Simulation summary

w-BN (space group P6<sub>3</sub>mc), electron carriers / r2SCAN + spin-orbit coupling / S at carrier concentration 1e+18 cm⁻³ and T = 900 K -584 uV/K / S at carrier concentration 1e+19 cm⁻³ and T = 900 K -386 uV/K / S at carrier concentration 1e+20 cm⁻³ and T = 900 K -197 uV/K